Simulation summary

Q: What does r²SCAN+rVV10 give for UTeO5 [Ama2]?
A: The net moment is 0.00 μB/atom.